First-principles data

## LaLuCu2O2Se2 in P4mm, (100)-plane biaxial strain: +2%
r2SCAN results
energy relative to the unstrained cell: 6.950 meV/atom
mean in-plane stress, positive in tension: 3.195 GPa

## BNbO4 in F-43m, (001)-plane biaxial strain: +1%
SevenNet-0 (machine-learned potential) results
energy relative to the unstrained cell: 1.190 meV/atom
mean in-plane stress, positive in tension: 1.023 GPa

## LaIrH6 in R-3m, +2.4% biaxial strain in (11-20), no Poisson relaxation
vdW-DF-cx results
energy relative to the unstrained cell: 5.626 meV/atom
mean in-plane stress, positive in tension: 3.904 GPa

## CdZn3Se3Te in Cm, +1.5% axial strain in the [001] direction
r2SCAN results
energy relative to the unstrained cell: 1.074 meV/atom
uniaxial stress, positive in tension: 0.896 GPa